{"formula": "β-Ga₂O₃", "sg": "C2/m", "case": "Ta substitutional on Ga (TaGa), 6-fold O-coordinated Ga site, mean distance 2.00 Å, total magnetic moment 0 μB for q = +2 and 1 μB for q = +1", "xc": "r²SCAN", "remark": "one charge would lose its carrier to a band; from an extrapolated curve; such values missed their lab check", "relaxation energy in charge state +1, from the equilibrium geometry of charge state +2 [eV]": 0.80, "Huang–Rhys factor S for relaxation in charge state +1 from the geometry of charge state +2": 18}
{"formula": "4H-SiC", "case": "P-C pair (P_C–Cᵢ), hexagonal C site, spin moment 0 μB in charge state +3 and 1 μB in charge state +2, metastable in charge state +2", "xc": "HSE", "remark": "it has rearranged away from the named sites; the pair isn't bound at some charges; such values missed their lab check", "relaxation energy in charge state +3, from the equilibrium geometry of charge state +2 [eV]": 0.82, "Huang–Rhys factor S for relaxation in charge state +3 from the geometry of charge state +2": 14, "effective mode energy in charge state +3, one-dimensional +3/+2 configuration coordinate [meV]": 54, "relaxation energy in charge state +2, from the equilibrium geometry of charge state +3 [eV]": 0.58, "Huang–Rhys factor S for relaxation in charge state +2 from the geometry of charge state +3": 11, "effective mode energy in charge state +2, one-dimensional +3/+2 configuration coordinate [meV]": 49}
{"formula": "diamond cubic Si", "sg": "Fd-3m", "case": "Se on Si's site next to interstitial Ni, net spin 1 μB at charge +1 and 0 μB at charge 0", "xc": "HISS", "remark": "such values missed their lab check", "relaxation energy in charge state +1, from the equilibrium geometry of charge state 0 [eV]": 0.07, "Huang–Rhys factor S for relaxation in charge state +1 from the geometry of charge state 0": 4.5, "effective mode energy in charge state +1, one-dimensional +1/0 configuration coordinate [meV]": 16, "relaxation energy in charge state 0, from the equilibrium geometry of charge state +1 [eV]": 0.05, "Huang–Rhys factor S for relaxation in charge state 0 from the geometry of charge state +1": 4.4, "effective mode energy in charge state 0, one-dimensional +1/0 configuration coordinate [meV]": 12}
{"formula": "monoclinic HfO₂", "case": "C-Si pair (CO–SiHf), 4-fold Hf-coordinated O site, mean distance 2.20 Å, total magnetic moment 1 μB for q = -1 and 0 μB for q = -2", "xc": "r²SCAN", "remark": "one charge is never the lowest (negative U); such values missed their lab check", "relaxation energy in charge state -1, from the equilibrium geometry of charge state -2 [eV]": 1.01, "Huang–Rhys factor S for relaxation in charge state -1 from the geometry of charge state -2": 27, "effective mode energy in charge state -1, one-dimensional -1/-2 configuration coordinate [meV]": 31, "relaxation energy in charge state -2, from the equilibrium geometry of charge state -1 [eV]": 1.02, "Huang–Rhys factor S for relaxation in charge state -2 from the geometry of charge state -1": 27, "effective mode energy in charge state -2, one-dimensional -1/-2 configuration coordinate [meV]": 32}
{"formula": "2H-AlN", "case": "As substitutional on Al (AsAl), overall spin moment 1 μB when the defect charge is -1, 0 μB when it is -2", "xc": "r²SCAN", "remark": "one charge is never the lowest (negative U); such values missed their lab check", "relaxation energy in charge state -1, from the equilibrium geometry of charge state -2 [eV]": 0.89, "Huang–Rhys factor S for relaxation in charge state -1 from the geometry of charge state -2": 18, "effective mode energy in charge state -1, one-dimensional -1/-2 configuration coordinate [meV]": 43, "relaxation energy in charge state -2, from the equilibrium geometry of charge state -1 [eV]": 0.97, "Huang–Rhys factor S for relaxation in charge state -2 from the geometry of charge state -1": 19, "effective mode energy in charge state -2, one-dimensional -1/-2 configuration coordinate [meV]": 44}
{"formula": "HfZrO₄", "sg": "Pc", "case": "N interstitial (Nᵢ), spin-polarized, total moment 1 μB at charge state +4 and 0 μB at charge state +3, not the lowest-energy structure but a metastable one at charge state +4", "xc": "DD-r²SCAN", "remark": "one charge is never the lowest (negative U); from an extrapolated curve; such values missed their lab check", "relaxation energy in charge state +4, from the equilibrium geometry of charge state +3 [eV]": 1.21, "Huang–Rhys factor S for relaxation in charge state +4 from the geometry of charge state +3": 39}
{"formula": "α-quartz SiO₂", "case": "F-vacancy pair (FO–VO), spin-polarized, total moment 1 μB at charge state 0 and 0 μB at charge state -1, not the lowest-energy structure but a metastable one at charge state -1", "xc": "r²SCAN", "remark": "such values missed their lab check", "relaxation energy in charge state 0, from the equilibrium geometry of charge state -1 [eV]": 1.42, "Huang–Rhys factor S for relaxation in charge state 0 from the geometry of charge state -1": 35, "effective mode energy in charge state 0, one-dimensional 0/-1 configuration coordinate [meV]": 34, "relaxation energy in charge state -1, from the equilibrium geometry of charge state 0 [eV]": 1.34, "Huang–Rhys factor S for relaxation in charge state -1 from the geometry of charge state 0": 32, "effective mode energy in charge state -1, one-dimensional 0/-1 configuration coordinate [meV]": 35}
{"formula": "m-ZrO₂", "case": "Pd substitutional on Zr (PdZr), spin-polarized, total moment 2 μB at charge state +2 and 1 μB at charge state +1, not the lowest-energy structure but a metastable one at charge state +2", "xc": "HSE", "remark": "the same atoms are lower as another defect; from an extrapolated curve; such values missed their lab check", "relaxation energy in charge state +2, from the equilibrium geometry of charge state +1 [eV]": 0.81, "Huang–Rhys factor S for relaxation in charge state +2 from the geometry of charge state +1": 21}